## YScInN<sub>3</sub> in #156
DFT-PBEsol results
lowest optical-branch frequency at the BZ center (negative for an imaginary mode): 104.7 1/cm
mean high-frequency relative permittivity: 9.399
direction-averaged lattice contribution to the thermal conductivity at 300 K: 8.964 W/m-K
basal-plane (⊥ c) lattice thermal conductivity at T = 300 K: 9.970 W/m-K
c-axis lattice thermal conductivity at 300 K: 6.952 W/m-K
average lattice thermal conductivity of the isotopically pure crystal at 300 K: 8.969 W/m-K

## InAlP<sub>2</sub> in #115
DFT-PBEsol results
lowest optical-branch frequency at the BZ center (negative for an imaginary mode): 58.94 1/cm